cubic Zr3As4 in I-43d by DFT (PBEsol) => maximum phonon frequency at Γ (simulation cell) 236.6 cm^-1, Poisson's ratio from the Hill-averaged bulk and shear moduli 0.267, longitudinal sound speed in the polycrystalline material 5.512 km s⁻¹, isotropic aggregate VS 3.108 km s⁻¹, θD from elastic constants 387.2 K